DFT results

[r2SCAN+rVV10] MoWS₂Se₂ (space group P-6m2, hexagonal), Sb-for-W substitution (SbW), sublattice concentration 1/4 (remark: doubtful): M_tot per cell = 0.076 μ_B, max. atomic spin moment m_s = 0.017 μ_B
[DFT-r2SCAN] Pd₆Te₅Se (space group R32, rhombohedral) (remark: doubtful: it includes the strain energy of another functional's geometry): formation enthalpy = -0.3 eV/atom
[DFT-PBEsol] zinc-blende ZnS (space group F-43m), neutral Zn vacancy, 32-atom cell: average outward displacement of the defect's nearest neighbors = -0.085 Å, largest displacement magnitude among host-lattice atoms = 0.085 Å
[HSE06@PBE] Mg₃P₂ (space group Pn-3m, cubic), (111) surface plane, 3.5 Å thick film: theoretical bandgap = 2.1 eV [experimental value: bulk Mg3P2 (Ia-3): band gap = 1.6 eV (approximate value)]